Simulation summary

Na2La2AsCl5 (I4/mmm) by PBE0 => theoretical smallest direct gap 1.202 eV
Ne (Fm-3m) by DFT (PBEsol) => mean electron mass 0.77 m_e; vs experiment: Ne (solid, Fm-3m): electron mass = 0.5 m_e (from Wannier series of methyl iodide impurity, impurity absorption spectra)
Cs2HfClBr5 (I4mm) by vdW-DF3-opt1 (remark: doubtful) => mean electron mass 1.50 m_e
Cr₃AgO₈ (C2/m) by AM05 => largest spin moment on one atom 2.356 μB
TePCl (P3m1) by rev-vdW-DF2 => lowest optical phonon at the zone centre (negative if imaginary) 99.89 cm⁻¹
Fe₄ZnGa₃ (R-3m), -0.8% uniaxial strain along [1-100] by DFT (PBEsol) => lattice constant c 19.82 Å, density 8.884 g/cm³, mean distance to the nearest neighbour 2.461 Å, shortest distance from Ga to its first shell of neighbours 2.460 Å, longest distance from Ga to its first shell of neighbours 2.489 Å, mean transverse strain 0.267 %
Cs₂KAsF₆ (Fm-3m) by DFT (r2SCAN) => bulk modulus 38 GPa
ZrMnPt2 (I-4m2), spins 120° spiral by DFT (PBEsol) => density of states within about 0.4 eV of the Fermi level 0.640 states/eV per atom, largest spin moment on one atom 3.334 μB, energy relative to the parallel start 87.07 meV per Mn atom
Bi₂Si₃O₉ (P6₃/m), -1.2% uniaxial strain along [1-100] by hybrid DFT (HSE06) => theoretical smallest direct gap 5.012 eV
Sc₃Ru₂Ga (P4/mmm), +1% biaxial strain in the (001) plane by TM => density of states within about 0.2 eV of the Fermi level 0.502 states/eV per atom, energy relative to the unstrained cell 2.326 meV/atom, mean in-plane stress, positive in tension 2.174 GPa
MnCuCoAl (F-43m) by DFT (PBEsol) => volume 12 Å³/atom
MnRu (Imma), on the lattice of VRu by DFT (r2SCAN) => net moment 1.8 μB/atom
La₂AsSb (Fd-3m) by DFT (PBEsol) => energy of formation -1.4 eV/atom
SrPtCu4 (P-6m2) by DFT (PBEsol) => lattice constant a 5.196 Å, lattice constant c 4.089 Å, density 9.326 g/cm³, mean distance to the nearest neighbour 2.601 Å
rock-salt cadmium telluride, -1.5% biaxial strain in the (110) plane by hybrid DFT (HSE06) => density of states within about 0.2 eV of the Fermi level 0.311 states/eV per atom, mean Fermi velocity 5.316 10⁵ m/s, energy relative to the unstrained cell 3.997 meV/atom, mean in-plane stress, positive in tension -1.372 GPa
Cr3Mg4Al4 (Cm) by BEEF-vdW (remark: doubtful: it includes the strain energy of another functional's geometry) => energy of formation 0.1 eV/atom